Calculated properties

| Crystal | Space group | Method | E_surf [J/m2] |
|---|---|---|---|
| Ti5Sn2(001) slab | C2/m | r2SCAN | 1.63 |
| La2B4O9(100) slab | P-1 | r2SCAN+rVV10 | 1.02 |